r2SCAN+rVV10 gives triclinic HgZn4Te3Se2 [P1] a hydrogenic donor ionization energy ED of 9.3 meV, a donor Bohr radius of 65.0 Å and a static relative permittivity εr screening a point charge of 11.9. r²SCAN predicts that Ba15Ca8Mo8O48 [F-43m] has a net spin moment of 0.03 μB/atom. r²SCAN gives trigonal Ni3Ga2Ge [P-3m1] a rigidity modulus of 39 GPa and an elastic modulus of 108 GPa. HSE06 predicts that BaPbI [R-3m] has a calculated band gap Eg of 0.28 eV. r2SCAN+U predicts that Ca16LaCu31O64 [P-1] has a density of 5.03 g/cc. HSE06 predicts that orthorhombic BaLaFeTiO6 [Pma2] has an E_f of -2.97 eV per atom. r2SCAN+rVV10 predicts that rhombohedral Sr2MgCdAs2Te [R3m] has a rigidity modulus of 32 GPa and an elastic modulus of 79 GPa. r²SCAN predicts that the (11-21) surface plane of hexagonal CuSb [P6_3/mmc] has a surface energy per unit area of 0.62 J/m2. r²SCAN predicts that the (210) surface plane of orthorhombic Mg2WMoN4 [Pbcm] has a surface energy per unit area of 2.70 J/m2. r²SCAN predicts that Li3Mn3O8 [C2/c] has a maximum on-site magnetic moment of 2.48 μ_B, a magnetic polarization J of 0.70 T, a spin polarization ratio at the Fermi energy (absolute value) of 100 % and an energy by which FM order is favored over the best competing order of 7 meV per magnetic atom. r²SCAN predicts that orthorhombic Al2TeO6 [Pnma] has a high-frequency dielectric constant ε∞ (r2SCAN) of 3.31. r2SCAN+rVV10 gives rhombohedral Sn7As18 [R-3m] a compression modulus of 37 GPa.